Simulation summary

- Na2NiV2O4F6·2H2O in P21/c: r2SCAN+U rms vibrational amplitude of Na in the a direction at 298 K 0.159 Å, rms vibrational amplitude of Na in the b direction at 298 K 0.108 Å, rms vibrational amplitude of sodium in the c direction at 298 K 0.115 Å, rms vibrational amplitude of Ni in the a direction at 298 K 0.086 Å, rms vibrational amplitude of Ni in the b direction at 298 K 0.085 Å, rms vibrational amplitude of nickel in the c direction at 298 K 0.098 Å